First-principles data

We ran r2SCAN+rVV10 on Mg3WN4 (space group Pnma, #62) and found that its ΔHf is -1.08 eV atom⁻¹.